Calculations on the (100) surface of Ba2CoAuN (P4/mmm) (ending in half a plane of BaAu over BaCoN) with DFT (r2SCAN) yield a γ_surf of 0.66 J m⁻².
With r2SCAN+rVV10 with HSE06 band edges, we obtain for a P-site vacancy in hexagonal SrIn2P2 (P63/mmc) a ZPL position for electron capture by a center of charge 0 of 0.60 eV, a Franck–Condon shift for electron capture at charge 0 of 0.29 eV, a mean energy of the phonons coupled to electron capture by a center of charge 0 of 19 meV, a lower limit of the Huang-Rhys parameter for electron capture at q = 0 of 15.4, a classical ΔE_b for nonradiative electron capture at charge 0 of 0.08 eV and an E_em (radiative e⁻ capture, initial charge 0) of 0.31 eV.
With r2SCAN+rVV10 with HSE06 band edges, we obtain for As on Ga's site in CuAu-I ordered InGaAs2 (P-4m2) an emission bandwidth at 300 K for hole capture by a center of charge 0 of 0.19 eV.
With r2SCAN+rVV10 with HSE06 band edges, we obtain for a Te-site vacancy in monoclinic HgZn2Te3 (Cc) (under growth conditions most conducive to the defect, on the 4a site at (0.14, 0.09, 0.39)) an energy of defect formation with the Fermi level at the gap centre of 1.77 eV.